Calculated properties

Ni3Ag overlayer on the Ni(111) substrate at 0 °C by PBE => d-band centre position Ed -1.45 eV, lowest exchange energy Eex with the second layer 1.22 eV, CO adsorption energy E_ads -1.78 eV, C–O stretching wavenumber of CO adsorbed at a top site 2003 cm⁻¹
Mg1 Mo3 S4 [P-1] by r²SCAN+rVV10 => mass density 5.22 g/cm^3, ΔE vs. competing phases -9 meV atom⁻¹, energy of cohesion 5.01 eV atom⁻¹
Na5LuMo4O16 [I41/a] by r2SCAN meta-GGA => mass density 4.27 g/cm^3, ΔE vs. competing phases -5 meV atom⁻¹, energy of cohesion 5.40 eV atom⁻¹
Ce2N2Te [C2/m], (001) surface by r²SCAN+rVV10 => surface energy γ 0.64 J m⁻²
V Σ5(310) with C and N by PBE => grain boundary segregation energy -1.14 eV per solute, Rice–Wang embrittling potency -0.685 eV per solute, GB expansion δz 0.292 Å
Au1 La2 Pt1 [Fm-3m], (211)-oriented surface by r²SCAN+rVV10 => surface energy γ 1.03 J m⁻²
Ru1 Sb1 Sc1 Tc1 [F-43m] by r2SCAN meta-GGA => volume 16.3 A^3/atom
As1 Hg1 O3 [P-31m] by HSE06 hybrid DFT => theoretical E_gap 2.58 eV